formula & symmetry & case & theory & result \\
\hline
Mg$_{2}$Ni$_{3}$Si Laves phase & - & uniaxial strain ε = -1% along [0001] & r²SCAN & mean transverse strain 0.264 % \\
Rb$_{3}$NbO$_{4}$ & No. 121 & biaxially strained by +4.5% in the (100) plane & evGW0@r²SCAN & calculated smallest direct gap 5.215 eV \\